DFT results

Task: estimate the r2SCAN meta-GGA result for the (0001) surface of LaPaNi₂Si₂ [P-3m1] (no spin) (remark: perhaps lowered by a distortion).
Answer: surface energy 1.37 J/m2

Q: What does r2SCAN meta-GGA give for the (1 0 0) surface of AcNi₂As₂ [Pnma] (no spin)?
A: The surface energy is 1.12 J/m2.

Q: What does r2SCAN meta-GGA give for the (001) surface of Lu2Sc4WN8 [Cm]?
A: The surface energy is 1.22 J/m2.

Q: What does r2SCAN meta-GGA give for the (0 1 0) surface of arsenopyrite-type RuSbS?
A: The surface energy is 1.11 J/m2.